{"compound": "one Ag atom on free-standing pristine monolayer 1H-MoS2, at 4% biaxial tension", "method": "RPBE on r2SCAN+rVV10 geometries", "remark": "not checked against measurements", "energy barrier for passing through the monolayer from the landing site [eV]": 3.89}
{"compound": "β-Si₃N₄ (0001) surface with NH₂ and NH densities of 6.0 and 6.0 nm⁻², respectively", "system": "reaction N-H* + Hf(NEtMe)4 → N-Hf(NEtMe)3* + HNEtMe (first ligand exchange), 1.50 nm² surface cell", "method": "rev-vdW-DF2//r2SCAN+rVV10", "remark": "not checked against measurements; includes a rearrangement after desorption", "desorption energy of the gas-phase product [eV]": -0.24}
{"compound": "4H-SiC", "system": "Coᵢ, net magnetization 1 μB (q = 0), 0 μB (q = -1)", "method": "DD-r2SCAN", "remark": "one charge is never the lowest (negative U); such values missed their lab check", "spectral width of the emission at T = 0 K (e⁻ capture, initial q = 0) [eV]": 0.37, "emission linewidth at 0 K for hole capture by the -1 charge state [eV]": 0.39}
{"compound": "an O vacancy near the interface of Al2O3 on GaN(0001)", "system": "2.7 Å into the amorphous Al2O3 from interface 1, the Ga face, (0001), of GaN against Al2O3, total charge 0, reaction: the O vacancy + H2 → 2 H on its cations", "method": "HSE06 + transition-state theory with a kT/h prefactor", "remark": "one path at one site in one model; not checked against measurements", "log10 of the ZPE-corrected reverse rate constant in s⁻¹ at 125 °C": -7.4, "log10 of the ZPE-corrected reverse rate constant in s⁻¹ at 400 °C": 1.1}
{"compound": "a 5-atom Zn cluster on W(110)", "system": "unreacted with the surface", "method": "r2SCAN+rVV10", "remark": "this method missed its lab check", "energy of the heaped or upright form less the flat-lying form [eV]": 1.08}
{"compound": "wurtzite AlN", "system": "C(N), charge +1, spin 1, about C1 symmetry, nucleus: N with 4 Al at 1.87 to 1.90 Å, 3.05 Å from the atom with the most spin", "method": "PBEsol on HSE06 geometries", "a_iso(¹⁴N) [MHz]": 1.43, "¹⁴N anisotropic hyperfine constant b (A∥ = a + 2b) [MHz]": 1.81, "¹⁴N NQCC [MHz]": 0.37, "spin-up minus spin-down electron count in the atom's Voronoi cell [electrons]": 0.068}
{"compound": "amorphous In-Ga-Zn-O (In:Ga:Zn = 2:1:2)", "system": "Ga atom (with a share of the trapped electrons; neighbours O at 1.88, 1.90 and 1.96 Å; nearest metal In at 2.73 Å; 1.24 Å from the defect) at an O vacancy (charge 0; the missing O was bonded to 1 In and 2 Ga; nearest metals Ga at 1.2 Å, In at 1.9 Å, Ga at 2.1 Å, Ga at 3.3 Å and Zn at 3.4 Å)", "method": "HSE06 on r2SCAN geometries", "remark": "such values missed their lab check; a learned potential made the glass; it may ionize in a larger cell", "⁷¹Ga quadrupole coupling C_Q (eQV_zz/h) [MHz]": -24.1, "asymmetry parameter of the nuclear quadrupole interaction": 0.70}
{"compound": "first Si-N cleavage intermediate (silicon nitride cluster model Si(NH₂)₃-NHSiH₃, etchant H₂SO₄, aqueous)", "system": "3 further explicit waters, etchant at 1 mol/L, its parts already together, associative path; at this point: adduct", "method": "ωB97M-V/SMD//B3LYP-D4", "WBI(Si–N_leaving)": 0.80, "IAO partial charge of the central Si [e]": 1.74, "IAO charge on the leaving N [e]": -1.20, "Wiberg bond index of the newly formed Si–O bond": 0.40}
{"compound": "CH₃O/Ru(101̄1)", "system": "surface cell area 0.93 nm²", "method": "r2SCAN+rVV10//rev-vdW-DF2", "remark": "the surface itself rearranges", "coverage-dependent average formation energy per adsorbate, θ = 13.0 nm⁻², relative to CH₄, H₂O and H₂ in the gas phase [eV]": 1.36}
{"compound": "amorphous Al₂O₃ surface with an OH density of 7.2 nm⁻²", "system": "reaction O-H* + SiMe3(OMe) → O-SiMe3* + MeOH (SiMe3(OMe) = methoxytrimethylsilane), 10 Pa gas pressure, 1.11 nm² cell", "method": "transition-state theory on r2SCAN+rVV10", "remark": "not checked against measurements; one patch of a glass that a learned potential made; the slab has a lower form", "Arrhenius activation energy for product desorption into the gas phase at 250 °C [eV]": 0.66, "log10 of the pre-exponential factor for product desorption in s⁻¹ at 250 °C": 18.0, "log10 of the first-order rate constant for desorption of the gaseous product in s⁻¹ at 250 °C": 11.6}
{"compound": "cubic Al", "space_group": "Fm3̄m, No. 225", "system": "[011] step on the (100) surface, no reconstruction, monolayer-high, from the (3 1̄ 1) vicinal surface with 4.3 Å wide terraces", "method": "LDA on rescaled PBEsol geometries", "remark": "the same calculation in r2SCAN+rVV10 missed its lab check; not converged with the slab's thickness or the k-mesh", "formation energy per step-edge period [meV]": 129, "step energy per unit length [meV/Å]": 45.7}
{"compound": "oxygen interstitial defect in a-In-Zn-O, In/Zn = 2/1", "system": "at a site where it rests at charge 0 as a peroxide ion, with O bonded to In at 2.07 Å, In at 2.37 Å, and O bonded to Zn at 2.02 Å, In at 2.26 Å, In at 2.28 Å, Fermi level at the conduction band minimum, against ½O2", "method": "DD-PBE0", "remark": "a learned potential made the glass; not checked against measurements, and a related check on crystals missed; a single hole may be bound too weakly; one site in one model; includes a lasting rearrangement of the glass", "charged-state formation energy (q = -1) [eV]": 0.37}
{"compound": "gas-phase reaction HfCl4 + NH3 → HfCl3(NH2) + HCl", "method": "CCSD(T)//PBE0-D3(BJ)", "remark": "not checked against measurements; the saddle lies below the separated products; the barrier from the reactants' complex may be much higher", "HTS − ΣH(separated reactants) at 298 K, one step [kJ/mol]": 73.0}
{"compound": "hydroxylated monoclinic ZrO2(001), with 7.5 bridging OH per nm²", "system": "etch step *Zr + *OH + HF(g) → *Zr-F + H2O(g) (HF turning OH into H2O), 1.07 nm² cell", "method": "transition-state theory on rev-vdW-DF2//r2SCAN+rVV10", "remark": "not checked against measurements; the products lie above the transition state", "log10(rate/s⁻¹) per free site, from the gas at 1 Torr and 600 °C": 4.5}
{"compound": "one excess Tl atom in hydrogenated a-SiN at 20 at.% H", "system": "q = +2 e, Fermi level in mid-gap, arithmetic mean over the global-minimum sites of the cells", "method": "PBEsol on r2SCAN geometries", "remark": "not checked against measurements; the glass is a bond-switching model; charge or spin leaves the guest in some cells; the guest binds to a flaw of the glass in some cells", "formation energy with μ_Tl = E(bulk Tl) [eV]": 3.09, "solution energy with a gas-phase Tl atom as reference [eV]": 0.70}
{"compound": "SiO₂(101) surface (α-cristobalite) bearing 4.9 OH/nm² as single silanols", "system": "reaction O-H* + Si(nPr)Cl3 → O-SiCl3* + C3H8 (first ligand exchange), 1.63 nm² surface cell", "method": "transition-state theory on r2SCAN+rVV10", "remark": "this method missed its lab check on barriers", "log k (base 10, s⁻¹) referenced to the adsorbed state, T = 300 °C": -4.4, "log k (base 10, s⁻¹) referenced to the adsorbed state, T = 400 °C": -2.1}
{"compound": "amorphous GaZnO_x (Ga/Zn = 1/1)", "system": "Zn atom (neighbours O at 1.98, 2.03, 2.07, 2.09 and 2.16 Å; nearest metal Ga at 2.92 Å; 4.75 Å from the defect) at an O vacancy holding one H (charge 0; as H on metal; the missing O was bonded to 2 Ga and 1 Zn; nearest metals Ga at 1.8 Å, Ga at 2.0 Å, Zn at 2.4 Å, Ga at 3.6 Å and Ga at 3.7 Å)", "method": "HSE06 on r2SCAN geometries", "remark": "not checked against measurements; a learned potential made the glass; the isotropic part lacks core polarization; this form is never the stable one in HSE06", "Fermi contact term a_iso for ⁶⁷Zn [MHz]": 9.0, "zinc-67 principal hyperfine parameter A of smallest magnitude [MHz]": 8.2, "principal ⁶⁷Zn hyperfine coupling constant of intermediate magnitude [MHz]": 8.7, "zinc-67 principal hyperfine parameter A of largest magnitude [MHz]": 10.2}
{"compound": "one cobalt atom on an unsupported 1H-MoSe₂ monolayer with two neighbouring columns of selenium removed", "method": "r2SCAN+rVV10", "remark": "not checked against measurements; assumes that the spin changes freely; leaving the opening costs more", "energy barrier for passing through the monolayer from the landing site [eV]": 1.66, "activation energy for penetration of the sheet from its lowest-energy site [eV]": 1.72}
{"compound": "SiBr₂Cl adsorbed on the (101̄2) facet of TaSi₂ with Si as the terminating layer", "method": "rev-vdW-DF2", "remark": "some starts fell apart, so it may be short-lived", "q_ads (Bader) [e]": -0.53, "adsorption-induced work function shift Δφ for a surface area of 1.53 nm² per adsorbate [eV]": 0.21, "highest unscaled harmonic adsorbate frequency ω_max [cm^-1]": 477}
{"compound": "Si₀.₅Ge₀.₅(100) with each Si–Ge dimer capped by OH at Si and H at Ge, alternating sides along the row", "system": "etch step (*Ge)(*GeH)(*Si)Si(OH) + H2O(g) + H2O(g) → (*GeH)(*Si)Si(OH)2 + *GeH + H2O(g) (H2O breaking the Si-Ge back bond, with a second H2O as the proton's relay), reacting Si initially bonded to O (1.66 Å), Si (2.36 Å), Ge (2.39 Å) and Ge (2.47 Å), breaking the 2.39 Å bond, cell area 1.22 nm²", "method": "HSE06-D3(BJ)//r2SCAN+rVV10 with a ωB97M-V cluster correction", "remark": "r2SCAN+rVV10 missed its lab check on barriers; a higher saddle may lie on the way; a lower path may exist; one random arrangement of the alloy", "barrier height ΔE‡ above the adsorbed pre-reaction complex [eV]": 1.91, "E(TS) − E(separated reactants) [eV]": 0.67, "transition-state energy relative to the adsorbed products [eV]": 1.63}
{"compound": "amorphous SiBCN with 8% H (modelled as Si28B24N54C8H10)", "system": "reaction Si-C + H2 → Si-H + H-C of one molecule with one Si-C bond, at one 1.9 Å bond picked as typical, with the attacked Si bonded to 3 N and 1 C, and the leaving C to 2 B and 2 Si at angles of 99°, 107° and 119° to the bond", "method": "r2SCAN on r2SCAN+rVV10 geometries", "remark": "not checked against measurements; the glass is a bond-switching model; this glass's gap and easiest reactions may be those of defects", "insertion energy of the intact molecule from the gas phase to a site beside the bond in the empty glass [eV]": -0.08}
{"compound": "amorphous In-Ga-Zn oxide (In:Ga:Zn = 1:1:2)", "system": "Zn atom (bonded to 4 O; to 5 O without the defect; 3.99 Å from the defect) at an O vacancy holding two H (charge 0; as two H on metals; the missing O was bonded to 2 In and 2 Zn; nearest metals Zn at 2.1 Å, Zn at 2.2 Å, In at 2.2 Å, In at 2.5 Å and Zn at 3.5 Å)", "method": "HSE06 on r2SCAN geometries", "remark": "such values missed their lab check; a learned potential made the glass", "⁶⁷Zn quadrupole coupling constant (C_Q) [MHz]": -19.0}
{"compound": "an N vacancy near the interface of SiO2 on GaN(1-100)", "system": "3.4 Å into the GaN from interface 2, at a site bonded to 4 Ga, Fermi level at the VBM of GaN, against N2 molecules", "method": "HSE06", "remark": "one site in one model; not checked against measurements", "ΔHf (q = +3) [eV]": 0.01, "ΔHf (q = +2) [eV]": 0.64, "ΔHf (q = +1) [eV]": 1.13, "ΔHf (q = 0) [eV]": 4.07, "ΔHf (q = -1) [eV]": 7.15}
{"compound": "gas-phase reaction Zr(NEtMe)4 → ZrH(NEtMe)3 + MeN=CHMe", "method": "PBE0-D3(BJ)", "remark": "not checked against measurements", "298 K reaction enthalpy [kJ/mol]": 170.9, "reaction entropy at 298 K and 1 bar [J/(mol K)]": 165}
{"compound": "HCl on clean Co(0001)", "system": "coverage 1.19 per nm², reacted: split into Cl (on Co) and H (on Co), 1 Cl-H bond opened", "method": "RPBE", "remark": "the same calculation in r2SCAN+rVV10 missed its lab check; other products may be lower", "reactive adsorption energy relative to the gas-phase molecule (negative = exothermic) [eV]": -1.44}
{"compound": "gas-phase dissociative electron attachment e⁻ + Se(tBu)Cl → SeCl⁻ + tBu", "method": "CCSD(T)//ωB97X-D3(BJ)", "remark": "not checked against measurements", "Eth (thermochemical, 0 K) [eV]": 0.18}
{"compound": "O vacancy with 2 neighboring O replaced by 2 N, near the a-Al₂O₃/a-InGaZnO₄ interface", "system": "within non-crystalline Al₂O₃, 0.6 Å from interface no. 1", "method": "HSE06", "remark": "one site in one model; a nearby site is lower; a lower state of another sort isn't counted; the defect moves or rebonds away from this site; includes a wider rearrangement of the stack; this method missed its lab check", "ε(+4/+1) − E_VBM, a-InGaZnO₄ [eV]": 1.78, "ε(+4/0) − E_VBM, a-InGaZnO₄ [eV]": 1.76}
{"compound": "clean GaN(0001)-(2×2) with Ga adatoms", "system": "reaction NH3(g) → NH2* + H* (dissociative adsorption; NH2 goes to the Ga rest atom and H to the Ga adatom) at an adatom and the nearest rest atom (bare Ga and bare Ga), 1.05 nm² surface cell", "method": "transition-state theory on RPBE//r2SCAN+rVV10", "remark": "r2SCAN+rVV10 missed its lab check on barriers", "log10(rate/s⁻¹) per free site from the gas at 1 Torr, 700 °C": 1.6, "log10(rate/s⁻¹) per free site from the gas at 1 Torr, 900 °C": 1.8, "log10(rate/s⁻¹) per free site from the gas at 1 Torr, 1100 °C": 2.0, "log k (base 10, s⁻¹) referenced to the adsorbed state, T = 700 °C": 7.3, "log k (base 10, s⁻¹) referenced to the adsorbed state, T = 900 °C": 8.2, "log k (base 10, s⁻¹) referenced to the adsorbed state, T = 1100 °C": 8.9}
{"compound": "gaseous H2NO", "system": "name: aminoxyl radical", "method": "ωB97X-D3(BJ)", "N–O interatomic distance [Å]": 1.270, "distance from central N to ligand H [Å]": 1.014, "∠H–N–H [°]": 119, "θ_H-N-O [°]": 119}
{"compound": "Ga₂O₃ with an amorphous structure", "system": "108 O atoms, sample 1, generated by quenching, no defect introduced", "method": "HSE06 on r2SCAN geometries", "remark": "such values missed their lab check; a learned potential made the glass", "mean absolute ¹⁷O quadrupolar coupling constant C_Q over all sites [MHz]": 5.27, "¹⁷O QCC C_Q (mean magnitude over the 98 oxygen atoms coordinated to 3 metal centers) [MHz]": 5.43, "¹⁷O QCC C_Q (mean magnitude over the 9 oxygen atoms coordinated to 4 metal centers) [MHz]": 3.32}
{"compound": "the aqueous cleavage of the Si-O bond of Si(OH)3-OSi(OH)3 (a cluster model of SiO2) by H2SO4", "system": "3 further explicit waters, etchant at 1 mol/L, its parts already together, associative path", "method": "r2SCAN-D4/SMD//B3LYP-D4", "remark": "this method missed its lab check; the change with temperature is unreliable", "log10(k_Eyring/s⁻¹) per bond at 80 °C with 1 mol/L pre-associated etchant": 2.9, "log10(k_Eyring/s⁻¹) per bond at 160 °C with 1 mol/L pre-associated etchant": 2.7}
{"compound": "t-HfO₂ (112) slab in vacuum (P42/nmc, 8 cation layers)", "system": "indexed to lattice parameters 3.6, 3.6 and 5.2 Å, clean slab with relaxed in-plane lattice vectors, areas of the bulk-truncated slab", "method": "r2SCAN+rVV10", "remark": "not checked against measurements; the film left that phase as it relaxed, and what it became depends on the search; the k-mesh can miss a band edge", "VBM depth below the mean vacuum level of the two faces [eV]": 6.99, "electron affinity averaged over both surfaces [eV]": 2.67, "calculated VBM–CBM gap (counting any surface states) [eV]": 4.31}